First-principles data

When Cu₄SO₃ (space group I4̄2m, No. 121) is calculated with MACE-MPA-0 (machine-learned potential), the V/N is 12.6 A^3/atom.
When CaScSe2 (space group P4/mmm) is calculated with r²SCAN, the V/N is 23.0 A^3/atom.